Compound  Symmetry  System  Method  Net moment [μB/atom]
Tl2Ag2USe4  C2/m, No. 12  (010) face, 8.3 Å film  BEEF-vdW  0.22
Co2Ti  Pnma, No. 62  -  PBEsol  0.20
Ni2Pt  C2/m, No. 12  -  EV93  0.59
VOCl  Pmmn, No. 59  isolated sheet, 2 layers  rev-vdW-DF2  0.67